Calculated properties

rVV10 run on Bi2Sb4Te9 (P3m1), Sn substituting for Sb (site 2 of 4), 1 in 12 finished: substitution energy = -0.1 eV
r2SCAN run on Sc6CrTe2 (P-62m), S substituting for Te, 1 in 6 finished: substitution energy = -0.5 eV
r2SCAN+D3(BJ)-ATM run on AISe (R-3m, no. 166), Ta dopant on an Ag site, substituted fraction x = 1/13 finished: substitution energy = -0.1 eV
HSE06 run on Hg2CdSTe2 (Imm2, no. 44), Au dopant on a Hg site (next to 4 Te), substituted fraction x = 1/10 (remark: doubtful: it includes the strain energy of another functional's geometry) finished: substitution energy = 1.0 eV
r2SCAN+SOC run on PtRhV6 (Pm-3, no. 200), Pd dopant on a Rh site, substituted fraction x = 1/4 finished: substitution energy = 0.9 eV
SevenNet-l3i5 (machine-learned potential) run on gallium orthotantalate (Cmmm, no. 65), N dopant on an O site (next to 1 Ga and 2 Ta), substituted fraction x = 1/16 finished: substitution energy = 4.8 eV
LDA run on Zn5Cd3S5Se3 (Cm, no. 8), P dopant on a Se site (next to 2 Cd and 2 Zn), substituted fraction x = 1/6 (remark: doubtful: it includes the strain energy of another functional's geometry) finished: substitution energy = 1.8 eV
r2SCAN run on Mg2TiRh4In (P4/mmm), Ga substituting for In, 1 in 4 finished: substitution energy = -0.4 eV
LDA run on 1T-TiSe2 (P-3m1), Y substituting for Ti, 1 in 9 (remark: doubtful: it includes the strain energy of another functional's geometry) finished: substitution energy = -0.3 eV
r2SCAN run on Al6Ni4CoRh (Pmm2, no. 25), Zn dopant on a Ni site (site 4 of 4), substituted fraction x = 1/8 finished: substitution energy = 1.5 eV
BEEF-vdW run on B2 CoGa (Pm-3m), Fe substituting for Ga, 1 in 16 (remark: doubtful: it includes the strain energy of another functional's geometry) finished: substitution energy = 0.3 eV
HSE06 run on Al5GaAs3Sb3 (Pmm2, no. 25), Si dopant on a Sb site (site 1 of 3), substituted fraction x = 1/6 (remark: doubtful: it includes the strain energy of another functional's geometry) finished: substitution energy = 1.4 eV